gas-phase reaction NbCl5 + H2O2 → Nb(OOH)Cl4 + HCl by transition-state theory with Eckart tunneling on r2SCAN-D4//ωB97X-D3(BJ) (remark: the same calculation in ωB97M-V missed its lab check on rates) => log10 of the rate constant in cm³ molecule⁻¹ s⁻¹ (100 °C, high-pressure limit) -14.4, log10 of the rate constant in cm³ molecule⁻¹ s⁻¹ (200 °C, high-pressure limit) -14.3, log10 of the rate constant in cm³ molecule⁻¹ s⁻¹ (300 °C, high-pressure limit) -14.2, log10 of the rate constant in cm³ molecule⁻¹ s⁻¹ (400 °C, high-pressure limit) -14.0
conversion of surface-bound cyclopentadienyl into surface-bound cyclo[CCHCHCHCH] and an adsorbed hydrogen atom on the Al/Rh-terminated (110) face of RhAl by optB88-vdW//rev-vdW-DF2 (remark: not checked against measurements) => reaction energy (each species adsorbed separately) 0.44 eV
reduced-density amorphous InGaZnO4 (ρ = 4.75 g cm⁻³), O atom (of a hydroxyl; neighbours In at 2.12 Å (which has 5 O), In at 2.40 Å (5 O); H at 0.979 Å; 0.98 Å from the defect) at interstitial H (charge +1; as a hydroxyl; nearest metals In at 2.6 Å, In at 2.6 Å, In at 3.0 Å, Ga at 3.0 Å and Zn at 3.3 Å) by r2SCAN meta-GGA (remark: such values missed their lab check; a learned potential made the glass; the sign means little, as η is near 1) => quadrupole coupling C_Q of ¹⁷O 5.70 MHz, field-gradient asymmetry η 0.99
pristine Ru(0001), surface Ru atom (bonded to H and 9 Ru; level with the adsorbate-free surface's top heavy atom; one of 2 alike) beside reacted HCOOH (split into CHO2 (on Ru) and H (on Ru)), coverage 0.99 × 10¹⁴ cm⁻² by r2SCAN+rVV10 (remark: other products may be lower) => bond length Ru-H 1.93 Å, shortest bond length Ru-Ru 2.56 Å, longest bond length Ru-Ru 2.78 Å
substitutional Br at the Co site 3.8 Å below the Si-terminated CoSi2(111) surface by rev-vdW-DF2 (remark: this method missed its lab check on pure metals; the thin clean slab is slightly more stable with its upper planes slid) => substitution energy (Br taken from gaseous HBr minus ½ H2, Co returned to ferromagnetic solid Co) 3.91 eV
bare Pt(111) surface, reaction Ru(tmm)(CO)3 → Ru(tmm)(CO)2* + CO* (Ru(tmm)(CO)3 = tricarbonyl(trimethylenemethane)ruthenium) at a full inhibitor layer of trimethoxy(propyl)silane (bound by Si(nPr)(OMe)3 → SiC6H15O3* + ½ H2; 1.8 per nm²), less one molecule per cell,, 1.67 nm² surface unit cell by optB88-vdW//r2SCAN+rVV10 (remark: not checked against measurements) => transition-state energy (relative to the separated reactants) -2.97 eV, activation barrier (from the adsorbed state) 0.32 eV, shift of the transition-state energy by the inhibitor (inhibited less uninhibited surface, each at its best site) 0.06 eV, reaction energy (from the separated reactants to the adsorbed products) -3.19 eV
wurtzite ZnO in P63mc, In on Zn's site next to a vacancy of Zn, charge +1, spin 1, about Cs symmetry, nucleus: In with 4 O at 1.99 to 2.14 Å, part of the defect, 4.57 Å from the atom with the most spin by HSE06 hybrid DFT (remark: the isotropic part lacks core polarization) => isotropic ¹¹⁵In hyperfine coupling a -5.61 MHz, axial ¹¹⁵In hyperfine coupling b (A∥ = a + 2b) 0.13 MHz
bare Mo(110) surface, MoO2Cl2 adsorbed on a full inhibitor layer of butanal (bound by butanal → C4H7O* + ½ H2; 5.9 per nm²), 1.54 nm² surface unit cell by optB88-vdW//r2SCAN+rVV10 (remark: not checked against measurements; it binds more strongly between the inhibitors; the adsorbed precursor is ionized, so this holds only at about one per cell) => molecular adsorption energy (negative if bound) -0.78 eV
otherwise H-covered Si(001)-2×1 with unrebonded SB steps, reaction SiH2(g) → SiH2* (addition to dangling bonds; the Si atom bridges the two sites) at two neighbouring atoms of a step's edge (bare Si and bare Si), 4.73 nm² cell by rev-vdW-DF2//r2SCAN+rVV10 (remark: r2SCAN+rVV10 missed its lab check on barriers; a barrierless path may exist; a spin crossing wasn't calculated; a structure isn't fully relaxed) => transition-state energy (relative to the separated reactants) -2.50 eV
Ge–Ge bond scission by OH⁻ in water for the germanium model cluster Ge(GeH3)2(OH)–GeH3, 3 extra explicit H2O, [etchant] = 1 M, associative pathway by ωB97M-V/SMD//B3LYP-D4 (remark: this method missed its lab check) => electronic energy of the reactant complex relative to the separated reactants -55.2 kJ/mol, electronic energy of the first transition state relative to the separated reactants (Ge-O forms and H transfer) -24.2 kJ/mol, electronic energy of the first intermediate relative to the separated reactants (adduct) -36.1 kJ/mol, electronic energy of the second transition state relative to the separated reactants (Ge-Ge breaks) -7.9 kJ/mol, electronic energy of the second intermediate relative to the separated reactants (with the bond broken and a new group on the center) -13.1 kJ/mol, electronic energy of the third transition state relative to the separated reactants (H transfer) 30.2 kJ/mol
an isolated pair of neutral Fe and Tc atoms, lowest electronic state found, relative to the separate atoms by scalar-relativistic PBE0 (remark: not checked against measurements) => interaction energy (0.6 Å apart) 987.0 eV, interaction energy (0.7 Å apart) 529.7 eV, interaction energy (0.8 Å apart) 293.6 eV, interaction energy (0.9 Å apart) 168.5 eV, interaction energy (1 Å apart) 98.42 eV, interaction energy (1.1 Å apart) 57.30 eV
gas-phase reaction Al(hfac)3 + H2O → Al(OH)(hfac)2 + Hhfac, hfac: hexafluoroacetylacetonato by transition-state theory on r2SCAN-D4//PBE0-D3(BJ) (remark: not checked against measurements; the saddle lies below the separated products; the barrier from the reactants' complex may be much higher) => log10 of the rate per molecule in s⁻¹ under 100 Pa of the co-reactant (200 °C) -6.7, log10 of the rate per molecule in s⁻¹ under 100 Pa of the co-reactant (300 °C) -5.0, log10 of the rate per molecule in s⁻¹ under 100 Pa of the co-reactant (400 °C) -3.8